When O incorporated on the S sublattice in monoclinic In2Ag2SSe3 (No. 5) (site fraction 1/4) is calculated with HSE06 hybrid DFT (remark: doubtful: it includes the strain energy of another functional's geometry), the energy of substitution is -0.34 eV.